Task: estimate the hybrid DFT (HSE06) result for Zr3CuAs (zirconium copper arsenide) [Cmcm, no. 63] (remark: doubtful: it relaxed to a cell whose proportions differ from the given one's by over 8%).
Answer: N(E) within ~0.2 eV of EF 0.651 states/eV per atom

Task: estimate the BEEF-vdW result for YPtAlGe (yttrium platinum aluminum germanide) [Cmcm, no. 63].
Answer: N(E) within ~0.2 eV of EF 0.514 states/eV per atom